formula	symmetry	case	method	remark	result
RbNa5As2	Immm	(010) surface, 4.5 Å film	r2SCAN+D3(BJ)	-	ionisation energy 2.69 eV
Mg4Au3	Fmmm, orthorhombic	-	optB88-vdW	-	DOS within ~0.4 eV of E_F 0.314 states/eV per atom
Al5CoTa	P4/mmm, tetragonal	Ta_Al^{0} center (12-fold site), vs. pure elements, 28 atoms/cell	SCAN+rVV10	doubtful: it includes the strain energy of another functional's geometry	formation enthalpy -0.37 eV
ZnMg2O3	Ama2, orthorhombic	v_O^{0} center (site 1 of 3), 24 atoms per supercell	r²SCAN	-	average outward movement of the atoms coordinating the defect site -0.096 Å; largest displacement of a host atom 0.310 Å
PdMg2O4	Imma, orthorhombic	v_Mg^{0} center (4-fold site), 56 atoms per supercell	r²SCAN	-	average outward movement of the atoms coordinating the defect site 0.101 Å; largest displacement of a host atom 0.136 Å
Sn4Si2Ge5N	Cm, monoclinic	dopants close together	r²SCAN	-	d_min(N–N) 3.158 Å
Zn4Pt4Rh3IrSc4	P-43m, cubic	-	GGA-PBEsol	-	mean atomic volume 14.9 A^3/atom
Ga2Ir4ScMg	P4/mmm, tetragonal	v_Mg^{0} center, 32 atoms per supercell	r2SCAN+SOC	-	DOS within ~0.4 eV of E_F 0.316 states/eV per atom
elpasolite NiNaRb2F6	-	-	HSE	-	total magnetic moment per atom 0.10 μ_B/atom
SnHg3S4	I-42m	In substituting for Sn, 1 in 4	r²SCAN	-	computed largest eigenvalue gap in the neighborhood of the Fermi level 0.278 eV; computed E_LUMO − E_HOMO 0.000 eV
Ag5Cu3	Pmm2	Li substituting for Cu (site 2 of 2), 1 in 12	r²SCAN	-	substitutional energy -0.54 eV
AlGaBN3	Cc, monoclinic	v_B^{0} center, 36 atoms per supercell	optPBE-vdW	doubtful: the cell, or its vacuum, may be too small for this result	total spin magnetic moment of the cell 1 Bohr magnetons; maximum atom-resolved spin moment 0.383 Bohr magnetons
RbMgBi	P4/nmm	(100) surface, 4.9 Å film	r²SCAN	-	computed direct band gap 1.129 eV
SnTa4C2As(11-20) slab	P-6m2, hexagonal	8.1 Å slab	GGA-PBEsol	-	work function Φ 4.20 eV
AuSbS2	P-1, triclinic	-	r2SCAN+D3(BJ)	-	cell parameter a 5.438 Å; b 6.528 Å; lattice parameter c 6.571 Å
Zr5Pb3O	P63/mcm	-	WC	-	DOS within ~0.4 eV of E_F 0.563 states/eV per atom
Co3RhLa2As4	C222, orthorhombic	Ga_As center (site 1 of 3), 1 out of 12	PBEsol+DMFT	-	largest persistent d-electron local moment in the paramagnet 0.722 Bohr magnetons; maximum instantaneous local moment of a d shell 1.550 Bohr magnetons
Pb3Sn2S2Se3	R3m	Br substituting for S (next to 6 Pb), 25% Br	HSE	-	computed largest eigenvalue gap in the neighborhood of the Fermi level 0.284 eV; computed E_LUMO − E_HOMO 0.000 eV
SrSnS2	Pmn21	neutral Sn vacancy, 32-atom cell	r²SCAN	doubtful	computed largest eigenvalue gap in the neighborhood of the Fermi level 0.411 eV
HgAg2SiSe3Te(010) slab	Cm, monoclinic	16.7 Å slab	LDA	doubtful: it includes the strain energy of another functional's geometry	specific surface energy 0.41 J/m²
HfRhAs	P-62m	(10-10) surface, 5.7 Å film	r2SCAN+D3(BJ)-ATM	-	DOS within ~0.2 eV of E_F 0.702 states/eV per atom
SnLaMg(100) slab	P4/nmm, tetragonal	18.4 Å slab	r2SCAN+SOC	-	specific surface energy 0.96 J/m²
CoTiP(010) slab	Pnma, orthorhombic	5.3 Å slab	MS1	-	work function Φ 4.25 eV
Ga4N2PAs	Cm, monoclinic	N_P^{0} center, 32 atoms per supercell	r²SCAN	-	DOS within ~0.4 eV of E_F 0.072 states/eV per atom
Al3Pt2	P-3m1, trigonal	Ti_Pt center, 1 out of 18	r2SCAN-L	doubtful: it includes the strain energy of another functional's geometry	substitutional energy 3.64 eV
Ir3Rh	Pm-3m	(111) surface, 4.4 Å film	HSE	-	work function Φ 5.50 eV
RbKCd2As2	P-3m1	(11-20) surface, 11.3 Å film	mBEEF	-	conduction band minimum below the vacuum level 3.31 eV
MoTa2O6(001) slab	P42/mnm, tetragonal	12.8 Å slab	r²SCAN	-	specific surface energy 2.50 J/m²
CoUPb2O6	Fm-3m, cubic	-	OFR2	doubtful	mean atomic volume 12.9 A^3/atom
GaBP2(11-20) slab	P3m1, trigonal	3.5 Å slab	HSE	-	specific surface energy 0.41 J/m²
Ge4SSe2Te	-	Sb_Se center (site 1 of 2) in a sheet, 1 out of 8	HSE	-	work function Φ 4.17 eV
Sc2NiPtCu2Sn2	P-4m2	-	LAK	doubtful: the cell and its end members may not have kept one structure	enthalpy of mixing ΔH_mix from the F-43m end members ScPtCuSn and ScNiCuSn 0.957 meV per atom